Simulation summary

Calculations on MgNi2Ga (P4/mmm) with PET-OMat-S (machine-learned potential) yield a bulk elastic modulus of 123 GPa.

Calculations on Cs2Bi2O5 (P1) with HSEsol yield a theoretical energy gap of 2.54 eV.